At the r2SCAN+rVV10 level, orthorhombic Y₆AuTe₂ (space group Pnma) shows a saturation magnetic polarisation Js of 0.030 T and a spin polarization P at the Fermi energy of -14 %.
At the r2SCAN level, triclinic PaPu₂O₈ (space group P1) shows a saturation magnetic polarisation Js of 0.33 T.
At the r2SCAN level, monoclinic Am₈Sb₃O₈ (space group C2/m) shows a saturation magnetic polarisation Js of 1.46 T and a spin polarization P at the Fermi energy of 92 %.
According to r2SCAN+rVV10, monoclinic Tl₃Bi₂MnSe₆ (space group C2/m) has a saturation magnetic polarisation Js of 0.15 T and a spin polarization P at the Fermi energy of 84 %.
At the r2SCAN level, tetragonal Ni₄Pd₃Pt (space group I4/mmm) shows a saturation magnetic polarisation Js of 0.57 T and a spin polarization P at the Fermi energy of -76 %.
In experiments on FeNi (Fm-3m), the saturation magnetisation is 1.6 T (nominal composition, typical value). According to r2SCAN, hexagonal FeNi (space group P6₃/mmc) has a saturation magnetic polarisation Js of 1.83 T and a spin polarization P at the Fermi energy of -70 %.
At the r2SCAN level, cubic CuNi₄Se₈ (space group F4̄3m) shows a saturation magnetic polarisation Js of 0.011 T.
According to r2SCAN+rVV10, tetragonal Ag₂MnInSe₄ (space group I4̄) has a saturation magnetic polarisation Js of 0.22 T and a spin polarization P at the Fermi energy of 100 %.
According to r2SCAN+rVV10, rhombohedral K₄Ac₃NpTe₈ (space group R3̄m) has a saturation magnetic polarisation Js of 0.073 T.
At the r2SCAN level, cubic EuIrTlH₆ (space group F4̄3m) shows a saturation magnetic polarisation Js of 0.70 T.
According to r2SCAN, tetragonal CoNiPt (space group I4mm) has a saturation magnetic polarisation Js of 0.97 T and a spin polarization P at the Fermi energy of -57 %.
At the r2SCAN+rVV10 level, monoclinic C₂H₈CuMoN₂O₄ (space group P2₁/c) shows a saturation magnetic polarisation Js of 0.071 T.